First-principles data

At the r²SCAN ΔSCF on r²SCAN+rVV10 geometries level, a Ta atom (in C6H18N3Ta; bonded to 3 N, and to 2 O of the surface) of the adsorbed product of the step O-H* + O-Ta(NMe2)4* → (O)2Ta(NMe2)3* + HNMe2 (earlier: Ta(NMe2)5 binds at O-H and loses NMe2 as HNMe2) on a-Ta2O5 (4.7 OH/nm²) (adsorbate coverage of 0.79 per nm²) (remark: not checked against measurements; one small patch, and a learned potential made the glass; the surface is metastable, as it has a lower form; the product may have lower forms; less sure for a transition metal in a compound) shows a Ta 4f7/2 binding-energy shift from the gas-phase Ta(NMe2)5 reference (Ta bonded to 5 N) of 0.91 eV, an initial-state part of the Ta 4f7/2 shift (relative to Ta bonded to 5 N in gaseous Ta(NMe2)5) of 1.59 eV and a final-state (screening) part of the Ta 4f7/2 shift (relative to Ta bonded to 5 N in gaseous Ta(NMe2)5) of -0.68 eV.
According to PBEsol ΔSCF on r²SCAN+rVV10 geometries, a surface Ta atom (bonded to 3 N, and to O and C of the adsorbate; level with the adsorbate-free surface's top heavy atom; Ta-N 2.22 to 2.26 Å, Ta-adsorbate O 2.22 Å, Ta-adsorbate C 2.25 Å) beside reacted acetic acid (split into C2H3O (on Ta), O (on Ta) and H (on Ta)) on bare θ-TaN(0001), ending in Ta (adsorbate coverage of 1.12 per nm²) (remark: its lab check passed, but had no case like this; the surface is metastable, as it has a lower form; other products may be lower) has a binding energy offset of the tantalum 4f7/2 photoemission peak from the substrate's own peak of -0.50 eV.
At the r²SCAN ΔSCF on r²SCAN+rVV10 geometries level, a Ta atom (in Cl4Ta; bonded to 4 Cl, and to 2 O of the surface) of the adsorbed product of the step O-H* + TaCl5 → O-TaCl4* + HCl on a-HfO2 (6.7 OH/nm²) (adsorbate coverage of 0.84 per nm²) (remark: not checked against measurements; one small patch, and a learned potential made the glass; the product may have lower forms; less sure for a transition metal in a compound) shows a ΔE_B(Ta 4f7/2) relative to Ta bound to 5 Cl in TaCl5(g) of -2.65 eV, an initial-state contribution to the Ta 4f7/2 core-level shift relative to Ta bonded to 5 Cl in gas-phase TaCl5 of -1.68 eV and a final-state relaxation contribution to the Ta 4f7/2 chemical shift from tantalum bonded to 5 chlorine atoms in the free TaCl5 molecule of -0.97 eV.